At the r2SCAN with HSE06 band edges level, PtSn2 on 4H-SiC(0001) (remark: this method failed its lab check) shows an electron injection barrier of 1.46 eV and a hole injection barrier of 1.68 eV.
At the r2SCAN+rVV10 level, SiTe₂ (0001) (P3̄m1)/Ti₂GaC (0001) (P6₃/mmc) shows a separation work of 3.27 J/m2, a minimum interfacial distance of 2.57 Å and a ΔΦ (SiTe₂ relative to Ti₂GaC) of -0.09 eV.